With RPBE ΔSCF on r²SCAN+rVV10 geometries, we obtain for a surface Ru atom (bonded to 6 Al and 4 Ru, and to S of the adsorbate; 0.1 Å above the adsorbate-free surface's top heavy atom; one of 2 alike) beside intact adsorbed MeSH on clean RuAl(110) slab (adsorbate coverage of 1.00 per nm²) (remark: its lab check passed, but had no case like this; at best metastable, as a reacted form is lower) a Ru 3d5/2 binding energy shift relative to the substrate peak of 0.20 eV.